potassium monouranate (K2UO4) [I4/mmm, no. 139], under biaxial strain of +3% in the (100) plane, other dimensions fixed by GGA-PBEsol → energy relative to the unstrained cell 13.78 meV/atom, mean in-plane stress, positive in tension 3.757 GPa
ordered CdSe0.5Te0.5 [P3m1, no. 156], +1.5% shear, axes [0001] and [11-20] by Stillinger-Weber (force field) → energy relative to the unstrained cell 0.489 meV/atom, shear stress 0.336 GPa
SnPtS4 [P3m1, no. 156], (0001)-plane biaxial strain: -3% by PET-OMAD-S+D3(BJ) (machine-learned potential) (remark: doubtful: it relaxed to a cell whose proportions differ from the given one's by over 8%) → energy relative to the unstrained cell 20.21 meV/atom, mean in-plane stress, positive in tension -5.835 GPa
RbSeO2F [P21/m], +1.6% biaxial strain in the (001) plane, other dimensions held by MACE-MPA-0 (machine-learned potential) → energy relative to the unstrained cell 1.344 meV/atom, mean in-plane stress, positive in tension 0.562 GPa
IrCo4 [C2/m, no. 12], uniaxial [100] strain of -2.4%, laterally clamped by PET-OMat-S (machine-learned potential) → energy relative to the unstrained cell 7.315 meV/atom, uniaxial stress, positive in tension -8.356 GPa
scheelite-type ScVO4 [I41/a], -1% biaxial strain in the (001) plane by GGA-PBEsol → energy relative to the unstrained cell 2.380 meV/atom, mean in-plane stress, positive in tension -3.589 GPa
indium(III) antimonide (InSb) [Cmcm, no. 63], +3% shear, axes [010] and [100] by r²SCAN (remark: doubtful) → energy relative to the unstrained cell 1.818 meV/atom
Heusler MnCo2Si, (001)-plane biaxial strain: -1.6% by PET-OMat-S (machine-learned potential) → energy relative to the unstrained cell 4.084 meV/atom, mean in-plane stress, positive in tension -3.461 GPa
Ir7Al3 [C2/m, no. 12], (010)-plane biaxial strain: -2% by PET-OMat-S (machine-learned potential) → energy relative to the unstrained cell 13.55 meV/atom, mean in-plane stress, positive in tension -8.217 GPa
RbUO3Cl [P2_1/m, no. 11], +2% uniaxial strain parallel to [100] by PET-OMat-S (machine-learned potential) → energy relative to the unstrained cell 1.027 meV/atom, uniaxial stress, positive in tension 0.778 GPa
cadmium(II) oxide (CdO) [Fm-3m, no. 225], (001)-plane biaxial strain: +0.8% by PET-OMat-S (machine-learned potential) → energy relative to the unstrained cell 0.808 meV/atom, mean in-plane stress, positive in tension 1.197 GPa
Ba2Cu4Sn3Bi [P-4m2, no. 115], under biaxial strain of +2% in the (100) plane, other dimensions fixed by r²SCAN → energy relative to the unstrained cell 7.746 meV/atom, mean in-plane stress, positive in tension 2.419 GPa
In6GaN7 [R3, no. 146], -1.2% uniaxial strain parallel to [1-100] by PET-OMat-S (machine-learned potential) → energy relative to the unstrained cell 1.172 meV/atom, uniaxial stress, positive in tension -2.008 GPa
V6RhGa [Pm-3], -1.5% biaxial strain in the (110) plane by PET-OMAD-S (machine-learned potential) → energy relative to the unstrained cell 5.472 meV/atom, mean in-plane stress, positive in tension -4.577 GPa
CdHg2S2Se [R3m, no. 160], (0001)-plane biaxial strain: -0.75% by Stillinger-Weber (force field) → energy relative to the unstrained cell 1.055 meV/atom, mean in-plane stress, positive in tension -0.875 GPa
V2CoIrSi2 [P-4m2, no. 115], +1% uniaxial strain parallel to [110] by PET-MAD-S 1.6 (machine-learned potential) → energy relative to the unstrained cell 1.019 meV/atom, uniaxial stress, positive in tension 2.172 GPa